Pb2SnTiO6 [P4mm] by GGA-PBE → hole mass (harmonic mean over directions) 0.567 m_e
Ga3AlN4 [P3m1], +1% biaxial strain in the (0001) plane, other dimensions held by PET-OMat-S (machine-learned potential) → energy relative to the unstrained cell 3.149 meV/atom, mean in-plane stress, positive in tension 4.325 GPa
GeCO4 [F-43m] by r²SCAN → mean electron effective mass 0.54 m_e
B32 LiGa by GGA-PBEsol (remark: doubtful) → Poisson's ratio (Hill average) 0.245